First-principles data

When Bi2 In5 Te1 [Fmm2] is calculated with r2SCAN+SOC, the electronic DOS in a window of about ±0.4 eV centered on the Fermi energy is 0.417 states/eV per atom.

We ran DFT (PBEsol) on a Zn-on-Mg substitution in Ge1 Mg2 Si1 Sr2 [P4mm] (1 in 8) and found that its electronic DOS in a window of about ±0.4 eV centered on the Fermi energy is 0.186 states/eV per atom.

When the neutral Mo vacancy (site 3 of 4) in Mo3 Ta1 W5 [P-1] (36-atom cell) is calculated with HSEsol, the electronic DOS in a window of about ±0.4 eV centered on the Fermi energy is 0.398 states/eV per atom.

When a Pb-on-Mo substitution in Hf2 Mo1 Pd1 [P4/mmm] (1 in 8) is calculated with DFT (PBEsol), the electronic DOS in a window of about ±0.4 eV centered on the Fermi energy is 0.694 states/eV per atom.

We ran r2SCAN meta-GGA on a Pt-on-Ag substitution (14-fold site) in Ag3 Sc4 Zr1 [P4/mmm] (1 in 12) and found that its electronic DOS in a window of about ±0.4 eV centered on the Fermi energy is 0.965 states/eV per atom.

We ran r2SCAN meta-GGA on a neutral Cu-on-Mn antisite in Cu1 Mn1 Ti4 [P4/mmm] (24-atom cell) (remark: doubtful: a missing or small moment may come from starting with too little spin, or none) and found that its electronic DOS in a window of about ±0.4 eV centered on the Fermi energy is 1.045 states/eV per atom.

When Cu2 Nb1 [P6/mmm] is calculated with HSE06 hybrid DFT (remark: doubtful), the electronic DOS in a window of about ±0.4 eV centered on the Fermi energy is 0.256 states/eV per atom.

We ran rev-vdW-DF2 on As substituting for Ge (site 1 of 3) in Si8C5Ge3 [Cm] (1 in 6) and found that its electronic DOS in a window of about ±0.4 eV centered on the Fermi energy is 0.140 states/eV per atom.

When a Br-on-N substitution in δ1-MoN (12.5% Br) is calculated with BEEF-vdW, the electronic DOS in a window of about ±0.4 eV centered on the Fermi energy is 0.432 states/eV per atom.

When a neutral Ca-on-Cd antisite in CaPdCd [Pnma] (24-atom cell) is calculated with OFR2, the electronic DOS in a window of about ±0.4 eV centered on the Fermi energy is 0.427 states/eV per atom.

When Pd1 V1 W1 [P4/nmm] is calculated with HSE06 hybrid DFT, the electronic DOS in a window of about ±0.4 eV centered on the Fermi energy is 0.530 states/eV per atom.

When a Ca-on-In substitution (site 2 of 2) in InSb-IV [Cmcm] (16.7% Ca) is calculated with MN15-L, the electronic DOS in a window of about ±0.4 eV centered on the Fermi energy is 0.346 states/eV per atom.

When Ti8Ta2Al4C5Cl [R3m] (middle pair) is calculated with HSE06 hybrid DFT, the electronic DOS in a window of about ±0.4 eV centered on the Fermi energy is 0.324 states/eV per atom.

When Ir1 Rh1 Ti1 [P2/c] is calculated with r2SCAN meta-GGA, the electronic DOS in a window of about ±0.4 eV centered on the Fermi energy is 0.644 states/eV per atom.

When Cu2Fe2Co2Sn3Ge [Pmm2] is calculated with r2SCAN meta-GGA, the electronic DOS in a window of about ±0.4 eV centered on the Fermi energy is 0.601 states/eV per atom, the spin polarization near E_F is -27.04 % and the largest local spin magnetic moment μ_spin is 2.655 Bohr magnetons.

We ran DFT (PBEsol) on an In-on-Al substitution (site 1 of 3) in Al6 Co5 Rh1 [P4/mmm] (1 in 24) and found that its electronic DOS in a window of about ±0.4 eV centered on the Fermi energy is 0.483 states/eV per atom.